r2SCAN meta-GGA gives an O atom (bonded to 2 In and 1 Zn; 3.76 Å from the defect) at an O vacancy (charge +2; the missing O was bonded to 2 In and 2 Zn; nearest metals In at 2.1 Å, In at 2.2 Å, Zn at 2.4 Å, Zn at 2.7 Å and Zn at 3.3 Å) in amorphous InZnO_x (In/Zn = 1/1) (remark: not checked against measurements; a learned potential made the glass; without the cell's charged background, about 0.2 eV higher per unit of positive charge; with the core hole its sign may differ) an initial-state oxygen 1s core-electron binding energy minus its mean value in the film without defects of -0.25 eV and an O 1s binding energy shift in the initial-state approximation, relative to the same atom without the defect of 0.10 eV.
harmonic transition-state theory on RPBE//rev-vdW-DF2 predicts that Ir(acac)3(ads) → Ir(CH3C(O)CC(CH3)O)(acac)2(ads) + H(ads) on NH-precovered Ir(211) (5.5 NH/nm²) (1.82 nm² cell, acac: acetylacetonate) (remark: the layer rearranges into a higher form than its reference, and a lower one may exist; the search may have missed a lower arrangement of the layer; may be too fast, as any rise to the separated fragments isn't counted; the reactant is unbound in this method, so this means little) has a base-10 logarithm of the forward reaction rate constant in s⁻¹ at 200 °C of 6.1, a base-10 logarithm of the forward reaction rate constant in s⁻¹ at 300 °C of 7.3 and a base-10 logarithm of the forward reaction rate constant in s⁻¹ at 400 °C of 8.2.